clean (111) surface of copper, F atom (in F5Mo; bonded to Mo, and to Cu of the surface; F-Mo 1.94 Å, F-surface Cu 2.14 Å; one of 2 alike) of the adsorbed product of the step MoF6 → MoF5* + F*, θ = 1.14 nm⁻² by PBEsol ΔSCF on r²SCAN+rVV10 geometries (remark: not checked against measurements; may be in another magnetic state; the product may have lower forms) → F 1s binding energy shift relative to F bonded to Mo in gas-phase MoF₆ (work function of the adsorbate-free surface added) -4.40 eV
the aqueous cleavage of the Ti-O bond of Ti(OH)3-OTi(OH)3 (a cluster model of TiO2) by F⁻, 6 further explicit waters, etchant at 1 mol/L, a path on which the metal first binds the new group by r²SCAN-D4/SMD//B3LYP-D4 (remark: this method missed its lab check; the metal has fewer neighbors than in many solids, so may react far more easily than its film; the metal may hold too few waters; ωB97M-V's barriers on metals are below measured ones; forms with a further bridge, which can be much lower, were left out) → effective activation Gibbs energy at 25 °C (maximum rise above the lowest preceding minimum, reactants included) 43.8 kJ/mol, log10 of the Eyring rate constant per bond (s⁻¹) at 25 °C and 1 M etchant 5.1
reaction SiHCl3* → SiHCl2* + Cl* on Si-terminated tetragonal MoSi2(112) precovered with 3.6 (Cp) per nm², 1.65 nm² of surface per periodic cell by harmonic transition-state theory on r²SCAN+rVV10//rev-vdW-DF2 (remark: the same calculation in rev-vdW-DF2 missed its lab check on clean surfaces' barriers; the layer rearranges into a higher form than its reference, and a lower one may exist; the barrier may be too high, as the path starts above the reactants' lowest state; the search may have missed a lower arrangement of the layer; DFT didn't follow the whole path) → log10 of the reverse rate constant in s⁻¹ at 300 °C, per site at unit coverages -3.0
C-doped GaP (F-43m, 3.9×10²⁰ cm⁻³, 1.56% of Ga sites substituted), neutral dopants arranged periodically, fixed undoped r2SCAN cell, without spin-orbit interaction by TASK on r²SCAN geometries (remark: not checked against measurements; one dopant per cell can't show mixed charge states) → free carriers per dopant in the host bands 0.00
(111) face of bare gold, ordered monolayer of C6H6O (R-OH → RO* + ½ H2, R = phenyl) by r²SCAN+rVV10 on rev-vdW-DF2 geometries (remark: not checked against measurements; without the herringbone reconstruction; a small difference, which magnifies errors) → ΔE_rxn per additional molecule for a coverage change from 3.43 to 3.92 nm⁻² (exothermic if negative) 1.0 eV, ΔE_rxn per additional molecule for a coverage change from 3.92 to 4.58 nm⁻² (exothermic if negative) 0.5 eV
gaseous AlMe2(NMe2), name: (dimethylamido)dimethylaluminium by binary-encounter-Bethe (BEB) theory on Hartree-Fock orbitals with an ωB97M-V threshold (remark: this method missed its lab check) → maximum total electron-impact ionization cross section 16.9 Å²
gaseous CoCl2(OH2), name: aquadichlorocobalt by G0W0@ωB97X-D3(BJ)//ωB97X-D3(BJ) (remark: not checked against measurements) → binding energy of occupied level 7, counted from the highest, with levels of like energy grouped 12.0 eV, binding energy of occupied level 8, counted from the highest, with levels of like energy grouped 12.1 eV, binding energy of occupied level 9, counted from the highest, with levels of like energy grouped 12.1 eV, binding energy of occupied level 10, counted from the highest, with levels of like energy grouped 13.2 eV, binding energy of occupied level 11, counted from the highest, with levels of like energy grouped 13.5 eV, binding energy of occupied level 12, counted from the highest, with levels of like energy grouped 13.6 eV
Cl-covered Ge(001)-2×1, reaction GeH4(g) + Cl* → GeH3* + HCl(g) (exchange with a surface group; the two bonds swap partners) at a surface Sn atom next to Ge, cell cross-section 2.56 nm² parallel to the surface by RPBE//r²SCAN+rVV10 (remark: not checked against measurements) → energy of adsorption before reaction, with negative values for bound states 0.33 eV, ΔE_rxn from the separated reactants to the separated products 0.10 eV, reaction energy from separated reactants to adsorbed products, before desorption 0.74 eV, energy required to desorb the gaseous product -0.63 eV
anatase TiO₂, substitutional Ni impurity at the Ti site, total magnetization (μB): 2 for q = +2, 1 for q = +1 by hybrid DFT (HSE06) (remark: the same atoms are lower as another defect) → generalized coordinate change ΔQ, charge states +2/+1 2.45 amu^½ Å, peak atomic displacement for the +2/+1 charge-state pair 0.26 Å
(Li, Ta) co-doped layered hexagonal AlN with 8.33% Li and 8.33% Ta on the cation sites, layers held flat, fully relaxed Al₄₀Li₄Ta₄N₄₈ supercell, one special quasi-random structure by r²SCAN+rVV10 → mean net Bader charge of Al 2.52 e, mean net Bader charge of Li 0.87 e, mean net Bader charge of Ta 2.57 e, mean net Bader charge of N -2.39 e
wurtzite GaN (space group P63mc), P on N's site next to a vacancy of N, charge -1, Cs symmetry, local vibrational mode: the 3rd highest of 3, in a phonon gap by RPBE at r²SCAN's lattice (remark: its lab check passed, but had no case like this) → harmonic vibrational wavenumber 432 1/cm
the reaction HCOOH* → HCOO* + H* on Ir(211) precovered with 1.6 hfac per nm², 1.82 nm² cell, hfac: hexafluoroacetylacetonate by harmonic transition-state theory on RPBE//rev-vdW-DF2 (remark: any barrier to entering the layer is left out) → common logarithm of the reaction probability per surface collision from the gas phase at 300 °C, layer blocking not included -0.4